First-principles data

Compound  Space group  System  Theory  Remark  Result
monoclinic TiHfPt2Se8  P2/m  -  rev-vdW-DF2  doubtful: the cell and its end members may not have kept one structure  formation energy referenced to the P2/m phases of TiPt3Se8 and TiHf3Se8 55.42 meV per atom
Ru2CoCu  P-6m2  -  SOGGA  -  electronic DOS in a window of about ±0.4 eV centered on the Fermi energy 1.116 states/eV per atom; spin polarisation of the electronic states near the Fermi level 11.61 %; maximum site-projected spin moment 0.798 μ_B
tetragonal IrNiSi  P4/nmm  (100) face, 12.2 Å thick film  TM  -  electronic DOS in a window of about ±0.2 eV centered on the Fermi energy 0.808 states/eV per atom
α-nickel(II) molybdate  -  Fe incorporated on the Ni sublattice (Fe_Ni) (site 2 of 2), 1 of 4 replaced  vdW-DF-cx+U  -  net spin magnetization integrated over the cell 10 μ_B; maximum site-projected spin moment 3.722 μ_B